DFT results

- stibnite Sb<sub>2</sub>S<sub>3</sub>, substitutional K on the Sb site (KSb), on the 4c site with 6 S neighbours at a mean 2.84 Å: DD-RSH-CAM distance from the K atom to its nearest neighbour, S (charge 0) 2.98 Å, displacement of the K atom from the lattice site (charge 0) 0.76 Å, distance from the K atom to its nearest neighbour, S (charge -2) 3.02 Å, displacement of the K atom from the lattice site (charge -2) 0.57 Å